monoclinic ZrO2 [P2_1/c], F_O–Sc_Zr complex, charge +1, spin 1/2, on the O site with 3 Zr at a mean 2.09 Å, about C1 symmetry, nucleus: Zr with 7 O at 2.04 to 2.26 Å, 2.26 Å from the atom with the most spin by PBEsol on HSE06 geometries (remark: the isotropic part lacks core polarization) => ⁹¹Zr anisotropic hyperfine coupling constant b (A∥ = a + 2b) 0.27 MHz